Calculated properties

According to r²SCAN, Ti6Mn4FeRu (space group #139) (remark: doubtful) has a K_0 of 92 GPa.
According to r2SCAN+rVV10, Zr3S2Te4 (space group #156) has a K_0 of 30 GPa.
At the SevenNet-0 (machine-learned potential) level, Ta2TiB6 (space group P6/mmm) shows a K_0 of 309 GPa.
According to PBEsol, Ta2GaB (space group #194) has a K_0 of 189 GPa.
At the PBEsol level, La3FeRu2Co6 (space group #12) (remark: doubtful: it relaxed to a cell whose proportions differ from the given one's by over 8%) shows a K_0 of 115 GPa.
According to HSE06, Ba4Cu (space group #221) has a K_0 of 12 GPa.
At the PBEsol level, CaHfCu4Al2 (space group P-6m2) shows a K_0 of 87 GPa.
At the MACE-MPA-0 (machine-learned potential) level, In5N2PSb2 (space group #44) shows a K_0 of 57 GPa.
At the PET-MAD-S 1.6 (machine-learned potential) level, La2InSi2 (space group #71) shows a K_0 of 55 GPa.
At the SevenNet-l3i5 (machine-learned potential) level, RbMg4SbBi2 (space group P4/mmm) shows a K_0 of 18 GPa.
According to PET-MAD-S 1.6 (machine-learned potential), BaScPd2Ga2 (space group #164) has a K_0 of 64 GPa.
At the HSE06 level, V4FeMo3 (space group #69) shows a K_0 of 249 GPa.
At the PET-OMAD-S (machine-learned potential) level, half-Heusler TaCoSn (space group F-43m) shows a K_0 of 167 GPa.
At the PBEsol level, Li2BeSi (space group #216) shows a K_0 of 66 GPa.
According to PET-OMAD-S (machine-learned potential), LaPt2Si (space group R-3m) has a K_0 of 121 GPa.
At the PET-OMat-S (machine-learned potential) level, TiPt2 (space group #139) (remark: doubtful: the cell is unstable against strain in DFT) shows a K_0 of 202 GPa.
According to rVV10, KSnBrI2 (space group P21/m) has a K_0 of 14 GPa.
At the SevenNet-l3i5 (machine-learned potential) level, LiCo2P2 (space group #139) shows a K_0 of 128 GPa.
According to PET-MAD-S 1.6 (machine-learned potential), BeCd3Se4 (space group #121) has a K_0 of 55 GPa.
At the HSE06 level, Ga2BAlN3As (space group #6) shows a K_0 of 175 GPa.
At the EAM (force field) level, Mg2ZrCu (space group P4/mmm) shows a K_0 of 98 GPa.
According to SevenNet-0 (machine-learned potential), Ir2Co5NiGe4 (space group #42) (remark: doubtful: the cell is unstable against strain in DFT) has a K_0 of 160 GPa.
At the GAM level, ScRuNiIn (space group #216) shows a K_0 of 123 GPa.
According to MACE-MPA-0 (machine-learned potential), TaRuAgNi (space group #47) has a K_0 of 212 GPa.